Simulation summary

In experiments on bulk W (β, Pm-3n), the band gap is 0 eV (a metal, no gap). We ran HSE06 on the (311) facet of W [Pm-3n] (4.4 Å film) and found that its calculated band gap is 0.00 eV.

When a (110)-oriented film of PtAuGa2 (about 9 Å thick (on the ordered crystal's own axes), with In for the outermost Ga) is calculated with HSEsol, the calculated band gap is 0.00 eV.

We ran HSE06 on the (100) facet of LaNiRhSn2 [P4/nmm] (4.4 Å film) and found that its work function φ is 3.93 eV.

When the (001) surface of NdY3S6 [P21/m] (10.6 Å film) is calculated with GGA-PBEsol, the highest spin moment of any atom is 3.056 Bohr magnetons.

We ran HSE06 on the (001) surface of YScIr [Pnma] (8.6 Å film) and found that its work function φ is 2.91 eV.

When a neutral S vacancy (site 2 of 3) in HfSn3S7Se [R3m] (24-atom cell, from the pure elements) is calculated with HSE06 (remark: doubtful: it includes the strain energy of another functional's geometry), the formation enthalpy is 1.34 eV.

Measurements on LiTaO3 (R3c) find a band gap of 4.7 eV. We ran LDA on ferroelectric LiTaO3 [R3c] and found that its calculated widest gap in the density of states around E_F is 3.809 eV and its calculated electronic gap between occupied and empty levels is 3.809 eV.

When the (010) facet of PtAg3 [C2/m] (7.1 Å film) is calculated with EAM (force field), the specific surface energy is 1.41 J/m².

When a palladium-on-platinum substitution (4-fold site) in Ca2TiPt3Si4 [C222] (1 in 9) is calculated with BEEF-vdW (remark: doubtful: it includes the strain energy of another functional's geometry), the energy of substitution is 0.63 eV.

When the (11-20) surface of CaScCu2Ga2 [P-3m1] (4.3 Å film) is calculated with vdW-DF (remark: doubtful: it includes the strain energy of another functional's geometry), the specific surface energy is 1.29 J/m².

When Mn4Fe2Pd2Co3Ni [I4mm] is calculated with r2SCAN+rVV10, the D(E) averaged from about 0.4 eV below to about 0.4 eV above E_F is 0.432 states/eV per atom, the spin polarization P close to the Fermi level is -35.05 % and the highest spin moment of any atom is 3.894 Bohr magnetons.

When a niobium-on-tantalum substitution (14-fold site) in Zr2Ta3Ge4 [P2_1/c] (1 in 12) is calculated with SOGGA, the D(E) averaged from about 0.4 eV below to about 0.4 eV above E_F is 0.381 states/eV per atom.

We ran optB88-vdW on a nitrogen-on-oxygen substitution (4-fold site) in Li2HfTeO6 [R3] (1 in 24) and found that its calculated electronic gap between occupied and empty levels is 0.807 eV.

We ran PET-MAD-S 1.6 (machine-learned potential) on K2TlInAu4I8 [P222] and found that its incompressibility is 11 GPa.

When a neutral vacant nitrogen site (site 6 of 6) in GaAl5N6 [P3m1] (48-atom cell) is calculated with GGA-PBEsol (remark: doubtful), the total magnetization of the cell is 0.188 Bohr magnetons and the highest spin moment of any atom is 0.011 Bohr magnetons.

We ran r²SCAN on the (101) facet of Nb5Se4 [I4/m] (9.7 Å film) and found that its D(E) averaged from about 0.2 eV below to about 0.2 eV above E_F is 0.636 states/eV per atom.

We ran BLYP on an iridium-on-niobium substitution in wolframite-type InNbO4 (1 in 4) (remark: doubtful: it includes the strain energy of another functional's geometry) and found that its energy of substitution is 8.00 eV.

We ran WC on the (110) facet of SrCu3Ge2 [C2/m] (3.9 Å film) and found that its work function φ is 3.15 eV.

We ran r2SCAN+rVV10 on a neutral F interstitial in SrSiO3 [Pm-3m] (40-atom cell, from the pure elements) and found that its formation enthalpy is 3.46 eV.

When a thallium-on-cadmium substitution in AgCuCdSiS4 [I-4] (1 in 4) is calculated with r2SCAN+rVV10, the energy of substitution is 1.32 eV.

We ran r²SCAN on V6W [P-1] and found that its volume is 13.7 Å^3/atom.

When a manganese-on-iron substitution (10-fold site) in Fe6B2Si [Immm] (1 in 24) is calculated with MACE-MPA-0 (machine-learned potential), the energy of substitution is -0.14 eV.

When the neutral carbon interstitial in Ba2LaTi2O7 [I4/mmm] (24-atom cell) is calculated with HSE12, the D(E) averaged from about 0.4 eV below to about 0.4 eV above E_F is 0.033 states/eV per atom.

We ran HSE06+D3(BJ) on a 2D sheet of Sn2ZnO3 [Pmn2_1] (2 layers) and found that its calculated band gap is 2.50 eV.